Within GGA-PBE, the (11-20) face of lanthanum yttrium lutetium oxide (La2YLuO6) (P3m1) (3.8 Å thick layer) is found to have a surface energy of 0.89 J/m2. Measurements on bulk AlN (adamantine, P63mc) find a band gap of 6.2 eV (300 K). the wurtzite AlN(10-10) surface (13.6 Å thick layer) was studied in GGA-PBE, where its calculated band gap equals 2.69 eV.